Simulation summary

formula  case  theory  remark  result
Mn_2 on the (101) face of α-cristobalite SiO2, single silanol number 4.9 OH/nm²  lowest-energy flat-lying configuration  r²SCAN+rVV10  -  shortest Mn-Mn distance within the cluster 2.62 Å; shortest distance to a surface O atom 2.26 Å; net Bader charge on the cluster 0.27 e; net Hirshfeld spin moment on the cluster 9.9 μB; adhesion energy against the free cluster frozen in this shape (positive if bound) 0.82 eV
non-crystalline HfO2 with 6.7 surface OH groups per square nanometer  reaction O-H* + HfCl4 → O-HfCl3* + HCl at a full inhibitor layer of ethanethiol (bound by EtSH + OH* → C2H5S* + H2O; 3.3 per nm²), less one molecule per cell,, surface cell area 1.19 nm², p = 10 Pa  transition-state theory on ωB97M-V//r²SCAN+rVV10  not checked against measurements; one patch of a glass that a learned potential made; with estimated vibrations  log10 of the rate constant of the reaction from the adsorbed state in s⁻¹ (250 °C) -4.1
a 2-atom Rh cluster on Mo(110), with half a layer of O in threefold hollows (2×1)  lowest form found, including any reaction with the surface  r²SCAN+rVV10  may include a change of the surface itself; it reacts with the surface, and a lower structure may well be missing  shortest Rh-Rh distance within the cluster 2.79 Å; shortest distance to a surface Mo atom 2.38 Å; net Bader charge on the cluster -0.98 e; net Hirshfeld spin moment on the cluster 0.0 μB; adhesion energy against the free cluster frozen in this shape (positive if bound) 7.97 eV
Cl⁻ production by DEA to gas-phase NiCl(NH2) with Ni(NH2) as the neutral fragment  -  CCSD(T)//ωB97X-D3(BJ)  not checked against measurements; spin-contaminated  thermochemical threshold energy at 0 K 0.68 eV
amorphous oxide with a metal composition of In:Ga:Zn = 2:3:1  Ga atom (bonded to 4 O; 3.70 Å from the defect) at interstitial H (charge +1; as a hydroxyl; nearest metals Ga at 2.6 Å, Zn at 2.6 Å, Ga at 2.6 Å, Ga at 2.9 Å and Ga at 3.3 Å)  HSE06 on r²SCAN geometries  such values missed their lab check; a learned potential made the glass  quadrupole coupling C_Q of ⁷¹Ga -9.2 MHz
AlH(N(CH3)3)* dissociation to Al(N(CH3)3)* and H* on the Ru(0001) surface  -  harmonic transition-state theory on RPBE//rev-vdW-DF2  -  log10 of the forward rate constant in s⁻¹ (200 °C) 12.8; log10 of the forward rate constant in s⁻¹ (300 °C) 13.0; log10 of the forward rate constant in s⁻¹ (400 °C) 13.1; log10 of the backward rate constant in s⁻¹ (300 °C, per site at unit coverages) 12.3
strontium-substituted tetragonal ZrO2 (P42/nmc) with a cation doping level of 6.25%, a compensating vacancy concentration of 3.12% of O sites and sequential dopant filling of adjacent cation layers parallel to (010) of the ferroelectric phase  unstrained Zr30Sr2O62 supercell  GGA-PBEsol  not checked against measurements  shortest edge of the pseudocubic cell 5.119 Å; middle edge of the pseudocubic cell 5.122 Å; longest edge of the pseudocubic cell 5.135 Å
Mg/O co-substituted zinc-blende GaN with cation-site Mg and anion-site O fractions of 4.17% and 4.17% respectively  0 GPa, Ga46Mg2N46O2 quasirandom supercell, single configuration  r²SCAN  not checked against measurements  energy relative to the wurtzite phase 16.8 meV per formula unit
pseudomorphic Mo on bare TiC(100)  2 monolayers  r²SCAN+rVV10  -  work function 4.13 eV; shortest distance from the first layer to substrate C 2.08 Å; Bader charge per atom of the first layer 0.31 e; magnitude of the top layer's Hirshfeld spin moment per atom 0.00 μB; top layer's d-band centre relative to the Fermi level 0.20 eV
C2H4 on a distorted clean cubic TaN(100) surface  adsorbed without dissociation, 0.65/nm²  r²SCAN+rVV10  the thin slab distorts; the surface is metastable, as it has a lower form  net Bader charge on the adsorbate -0.89 e; work function change on adsorption 0.24 eV
unsupported (111) nanosheet comprising 5 cationic layers of orthorhombic Pca21-ZrO2  polar c axis, coverage of 2 H2O per 46 Å² on each face  one-shot HSE06 on r²SCAN+rVV10 orbitals and geometries  not checked against measurements; it may have no barrier to the lower form; sensitive to the arrangement of H; only metastable  change in ionisation energy from the bare film (from the bulk band edge, mean of both faces) -0.28 eV
amorphous oxide with a metal composition of In:Ga:Zn = 1:1:2  O atom (bonded to 4 Zn; 2.79 Å from the defect) at an O vacancy holding one H (charge -1; as H on metal; the missing O was bonded to 1 In, 1 Ga and 2 Zn; nearest metals In at 1.7 Å, In at 2.1 Å, Zn at 2.2 Å, Ga at 2.7 Å and Zn at 3.2 Å)  LAK on r²SCAN geometries  such values missed their lab check; a learned potential made the glass; metals trap two of the electrons, and in HSE06 such forms are almost never as stable as charge +1; includes a lasting rearrangement of the glass  quadrupole coupling C_Q of ¹⁷O -1.27 MHz